[r²SCAN+D3(BJ)] Hf4Se5S3 in Pm, Pm order with 46% unlike pairs: enthalpy of formation = -1.7 eV atom⁻¹